Simulation summary

DFT (LDA) run on ZrSn3S8 in P2/m finished: CBM effective mass = 0.53 mₑ
PBE+D3(BJ) run on InGa3Se4 in Cm, #8, 2D form, 1 layer finished: CBM effective mass = 0.16 mₑ